DFT results

* K5CuSb2 (R-3m): r2SCAN+rVV10 calculated least direct gap with spin-orbit coupling 1.35 eV
* TiTl₂Cl₂F₄ (No. 12): DFT-r2SCAN hole mass (along b) 0.64 m_e, hole mass (at 12° from c) 2.3 m_e, hole mass (at 12° from the normal to the bc plane) 12 m_e